Simulation summary

HSE run on La2Fe3 (space group P-3m1), (10-10) surface, 3.5 Å film (remark: doubtful: it includes the strain energy of another functional's geometry) finished: surface energy per unit area = 1.1 J m⁻²
r2SCAN+D3(BJ) run on TaNb₅V₂C₄ (space group Pm) finished: electronic DOS in a window of about ±0.4 eV centered on the Fermi energy = 0.421 states/eV per atom
HSE run on AgGaSTe (space group Cc), In substituting for Ga, 1 in 8 finished: substitution energy = 0.1 eV
HSE run on RaSrCdSb₂(110) surface (space group Cmc2₁), slab thickness = 9.4 Å finished: calculated minimum direct band gap = 1.274 eV